We ran r2SCAN+rVV10 on the (010) surface of SbC2N2F5 (Cmcm) and found that its specific surface energy is 0.13 J/m².

When the (0001) surface of HfSe (P-6m2) is calculated with DFT (r2SCAN), the specific surface energy is 1.47 J/m².

When a (001)-oriented surface of Bi1 Li1 O3 (C2/m, no. 12) is calculated with DFT (r2SCAN), the specific surface energy is 0.24 J/m².

We ran DFT (r2SCAN) on the (11-20) surface of 4H-BaGeO3 (P63/mmc) and found that its specific surface energy is 0.70 J/m².

When the (001) surface of GeSiSe3 (C2/m) is calculated with r2SCAN+D4, the specific surface energy is 0.12 J/m².

When the (301) surface of CsTaN2 (I-42d) is calculated with r2SCAN+rVV10, the specific surface energy is 1.79 J/m².

We ran DFT (r2SCAN) on a (201)-oriented surface of Ge1 Se3 Zn1 (P222_1, no. 17) (remark: may be polar) and found that its specific surface energy is 0.48 J/m².

We ran DFT (r2SCAN) on a (001)-oriented surface of Ga4 Pt1 Ru2 (I4/mmm, no. 139) and found that its specific surface energy is 1.19 J/m².

When a (001)-oriented surface of Mg5 O4 Te1 (C2, no. 5) is calculated with DFT (r2SCAN), the specific surface energy is 0.39 J/m².

We ran DFT (r2SCAN) on the (001) surface of Ag20Bi3RhF32 (I-42m) and found that its specific surface energy is 0.33 J/m².

We ran DFT (r2SCAN) on a (10-14)-oriented surface of Al1 Fe4 Sb2 Ta3 (P3m1, no. 156) (no spin) (remark: may be polar) and found that its specific surface energy is 2.43 J/m².

We ran DFT (r2SCAN) on a (11-26)-oriented surface of Nb3 Os1 Re1 (R-3m, no. 166) and found that its specific surface energy is 3.23 J/m².

When a (02-1)-oriented surface of Ge2 Ru4 Si1 Sn1 (P1, no. 1) is calculated with DFT (r2SCAN), the specific surface energy is 1.71 J/m².

We ran DFT (r2SCAN) on a (111)-oriented surface of Ag2 Ca5 Sn4 (Pbam, no. 55) (remark: perhaps lowered by a distortion) and found that its specific surface energy is 0.70 J/m².

When a (110)-oriented surface of Ba3 Fe2 O8 Ti1 (P4/mmm, no. 123) is calculated with r2SCAN+U, the specific surface energy is 0.95 J/m².

We ran DFT (r2SCAN) on a (10-13)-oriented surface of Be3 N3 Ta1 (P6_3/mmc, no. 194) (remark: may be polar) and found that its specific surface energy is 2.11 J/m².

We ran r2SCAN+rVV10 on a (103)-oriented surface of Al1 In1 Rh2 (P4/mmm, no. 123) and found that its specific surface energy is 1.97 J/m².

We ran DFT (r2SCAN) on a (101)-oriented surface of Ge1 S4 Zn2 (I-42m, no. 121) and found that its specific surface energy is 0.38 J/m².

We ran r2SCAN+rVV10 on a (110)-oriented surface of As2 P2 S7 (P2_1/c, no. 14) and found that its specific surface energy is 0.18 J/m².

We ran r2SCAN+rVV10 on the (111) surface of RbCdCl3 (Pnma) and found that its specific surface energy is 0.37 J/m².

When a (10-1)-oriented surface of Al2 Ca1 O4 (P2_1/c, no. 14) is calculated with DFT (r2SCAN) (remark: perhaps lowered by a distortion), the specific surface energy is 1.31 J/m².

We ran DFT (r2SCAN) on a (021)-oriented surface of Ga7 La1 Ni1 (Cmcm, no. 63) (no spin) and found that its specific surface energy is 0.86 J/m².

When the (010) surface of La2RuVO6 (P21/c) is calculated with DFT (r2SCAN), the specific surface energy is 1.28 J/m².

We ran DFT (PBEsol) on a (103)-oriented surface of Ce2 Mn1 N3 (Immm, no. 71) and found that its specific surface energy is 1.60 J/m².